First-principles data

homogeneous gas reaction in which NiCl2 and Al(CH3)3 swap ligands to yield Ni(CH3)Cl and Al(CH3)2Cl; r2SCAN-D4//ωB97X-D3(BJ) (remark: not checked against measurements); heat of reaction ΔH at 298 K: -7.5 kJ/mol
Σ5 (430)/(100)[001] asymmetric tilt grain boundary in fcc Al; r2SCAN meta-GGA (remark: this method missed its lab check); grain boundary energy per unit area: 0.678 J m-2; V_exc per unit area: 0.44 Å